HISS run on ZnHg4SSe4 [Imm2] finished: computed bandgap energy = 0.6 eV